MoO6Pb2Ti (Fm-3m) was studied in LDA (remark: doubtful), where its largest single-site spin moment (m_max) equals 0.000 μ_B. Within GGA-PBEsol, Al2AsO8P (I-4) (+2.4% equibiaxial strain in (001)) is found to have a computed direct band gap of 4.597 eV. Within GGA-PBE, GeIn2O7Si (Cm) (+3.6% equibiaxial strain in (001)) is found to have a largest Ge–ligand distance in the first coordination shell of 1.776 Å and an out-of-plane strain ε⊥ for the (001) orientation of -3.765 %. ordered BaZr0.5Ti0.5O3 (Fm-3m) (-1% equibiaxial strain in (001)) was studied in rigid-ion Morse (force field), where its energy relative to the unstrained structure equals 2.420 meV per atom and its average in-plane stress (tensile positive) equals -2.882 GPa.